Calculated properties

crystal & symmetry & case & method & result & measured \\
\hline
Ga3Al2PAs4 & Cm & - & WC & calculated minimum direct band gap 1.219 eV & - \\
scheelite-type BaMoO4 & I41/a & (001) surface, 12.6 Å film & r2SCAN+rVV10 & calculated minimum direct band gap 4.373 eV & bulk BaMoO4 (scheelite, I41/a): optical gap = 4.3 eV (powder, solid-state synthesis at 900 C, crystallite size 154 nm, UV-Vis absorption) \\
HKO & P2_1/c & (0 1 0) slab, 3.9 Å film & HSEsol & calculated minimum direct band gap 4.417 eV & - \\
SrLaAsS & R3m & (11-20) surface, 4.3 Å film & N12-SX & calculated minimum direct band gap 2.353 eV & - \\
TiGeO4 & C2/m & (110) surface, 3.5 Å film & HISS & calculated minimum direct band gap 5.607 eV & - \\
AgTlI2 & I4/mcm & (100) surface, 8.2 Å film & sX-LDA & calculated minimum direct band gap 2.291 eV & - \\
ordered In0.375Ga0.625Se0.5S0.5 & Pm & two-dimensional (2D) nanosheet, 2 layers & HSE06+D3(BJ) & calculated minimum direct band gap 2.275 eV; hole effective mass (harmonic mean over directions) 5.780 m0 & - \\
Pb4SnTe5 & Immm & - & LDA & calculated minimum direct band gap 0.548 eV & Pb0.8Sn0.2Te (alloy, Fm-3m): band gap = 0.21 eV (300 K, p-type, electrolyte contact, near-surface region, capacitance-voltage extrapolation) \\